We ran r2SCAN, contact part on FeMo₆Ta₅ (space group Immm) (element: Fe) and found that its Fermi contact hyperfine field at Fe is 5.0 T.